A Zn atom (bonded to 5 O; 3.18 Å from the defect) at an O vacancy (charge +2; the missing O was bonded to 2 In and 2 Zn; nearest metals Zn at 2.3 Å, Zn at 2.3 Å, In at 2.7 Å, In at 3.0 Å and Zn at 3.0 Å) in a-In-Zn-O (cation ratio In:Zn = 1:2) was studied in r2SCAN (remark: such values missed their lab check; a learned potential made the glass), where its quadrupole coupling C_Q of ⁶⁷Zn equals 18.7 MHz and its field-gradient asymmetry η equals 0.49.

Within HSE06 on r²SCAN geometries, a Zn atom (bonded to 4 O; 3.85 Å from the defect) at an O vacancy (charge +2; the missing O was bonded to 1 Ga and 2 Zn; nearest metals Ga at 2.4 Å, Zn at 2.7 Å, Zn at 2.7 Å, Zn at 2.7 Å and Zn at 2.8 Å) in a-Ga-Zn-O (cation ratio Ga:Zn = 1:5) (remark: such values missed their lab check; a learned potential made the glass) is found to have a quadrupole coupling C_Q of ⁶⁷Zn of -17.2 MHz.

Within LAK on r²SCAN geometries, a Zn atom (bonded to 3 O at 1.89 to 1.93 Å) in a-In–Ga–Zn–O with cation ratio In:Ga:Zn = 2:1:3 (defect-free, quenched sample 7) (remark: such values missed their lab check; a learned potential made the glass) is found to have a quadrupole coupling C_Q of ⁶⁷Zn of 53.0 MHz.

Within HSE06 on r²SCAN geometries, a Zn atom (bonded to 4 O; 2.87 Å from the defect) at interstitial H (charge -1; as H on metal; nearest metals Zn at 1.6 Å, Zn at 1.6 Å, Zn at 2.6 Å, Zn at 2.7 Å and Zn at 2.9 Å) in a-In-Zn-O (cation ratio In:Zn = 1:5) (remark: such values missed their lab check; a learned potential made the glass; the structure isn't a minimum in HSE06; usually not the lowest form at this charge; includes a lasting rearrangement of the glass) is found to have a quadrupole coupling C_Q of ⁶⁷Zn of 11.9 MHz.

Within LAK on r²SCAN geometries, a Zn atom (bonded to 4 O; 2.61 Å from the defect) at interstitial H (charge +1; as a hydroxyl; nearest metals Ga at 2.4 Å, Zn at 2.6 Å, Zn at 2.6 Å, Ga at 2.6 Å and Zn at 2.7 Å) in amorphous Ga-Zn oxide (Ga:Zn = 1:1) (remark: such values missed their lab check; a learned potential made the glass; the sign means little, as η is near 1) is found to have a quadrupole coupling C_Q of ⁶⁷Zn of -18.7 MHz.